Computed values

Q: What does GGA-PBEsol give for Ga3Zn3Cd2 (R32) (+3% biaxial strain parallel to (0001))?
A: The average in-plane normal stress (+ tensile, − compressive) is 0.222 GPa.

Task: estimate the r²SCAN result for RbGaHf2O6 (P4/mmm) (+3% biaxial strain in the (110) plane).
Answer: average in-plane normal stress (+ tensile, − compressive) 8.799 GPa

Q: What does HISS give for Sb2InSn (P4/mmm) (under biaxial strain of -3% in the (001) plane, other dimensions fixed)?
A: The average in-plane normal stress (+ tensile, − compressive) is -6.178 GPa.

Q: What does DFT-LDA give for MnIr (P4/mmm) (+1% biaxial strain parallel to (001))?
A: The average in-plane normal stress (+ tensile, − compressive) is 5.038 GPa.